formula & space group & theory & polycrystalline shear wave velocity [km s⁻¹] & elastic-constant Debye temperature T$_D$ [K] \\
\hline
Bi$_3$Nb$_4$SbSi$_4$ & No. 107 & PET-OMat-S (machine-learned potential) & 2.974 & 363.4 \\
Hf2Ti4PdSb & Pm & r2SCAN & 2.625 & 332.2 \\
ZnIn2Se3S & Cm & PET-OMat-S (machine-learned potential) & 1.994 & 219.0 \\
SiSn$_5$ & No. 36 & r2SCAN & 2.154 & 217.8 \\
AlMo$_4$Nb$_8$Ta$_3$ & No. 221 & PET-OMat-S (machine-learned potential) & 1.886 & 245.2 \\
BaBr$_4$H$_2$Sr & No. 6 & PET-OMAD-S+D3(BJ) (machine-learned potential) & 1.538 & 173.6 \\
Mg2CdY3Cu3 & Amm2 & r2SCAN & 2.185 & 264.2 \\
C$_6$Lu$_5$Sc$_3$ & No. 1 & PET-OMat-S (machine-learned potential) & 2.381 & 318.8 \\
Cu$_3$InO$_6$Sc$_2$ & No. 12 & MACE-MPA-0 (machine-learned potential) & 2.705 & 380.4 \\
Cu$_3$NiO$_4$ & No. 69 & MACE-MPA-0 (machine-learned potential) & 2.307 & 348.6 \\
Mo4As5P & Cm & PET-OMat-S (machine-learned potential) & 3.181 & 407.2 \\
N$_3$Ti$_2$Zr & No. 190 & MACE-MPA-0 (machine-learned potential) & 4.300 & 633.3 \\
Y2SiGeO7 & P43 & SevenNet-0+D3(BJ) (machine-learned potential) & 3.497 & 499.0 \\
CdHg$_3$S$_2$SeTe & No. 38 & Stillinger-Weber (force field) & 1.712 & 188.5 \\
Co$_4$Ga$_3$Ge & No. 123 & PBEsol & 2.598 & 384.6 \\
Ca$_6$O$_2$SiSn & No. 225 & PBEsol & 3.967 & 470.7 \\
Al$_4$Au$_2$Ca$_2$PdPt & No. 38 & HSE06 & 1.629 & 202.8 \\
Cu$_4$Ge$_2$S$_2$Se$_3$Te & No. 1 & PET-OMat-S (machine-learned potential) & 2.131 & 254.0 \\
Ca$_4$MgTe$_5$ & No. 71 & PBEsol & 2.378 & 252.3 \\
Al$_3$GaS$_2$Se$_2$Te$_2$ & No. 1 & SevenNet-0 (machine-learned potential) & 1.903 & 205.4 \\
N$_2$Se$_2$Sr$_5$ & No. 12 & PBEsol & 2.255 & 254.3 \\
Cu2Fe2Co2Sn3Ge & Pmm2 & PET-OMat-S (machine-learned potential) & 2.687 & 359.5 \\
Al$_7$Cr$_2$Ga$_5$Ti$_2$ & No. 121 & MACE-MPA-0 (machine-learned potential) & 3.670 & 492.2 \\
Sc2Ag2Ti2Se7S & Cm & PET-OMAD-S (machine-learned potential) & 1.978 & 234.9 \\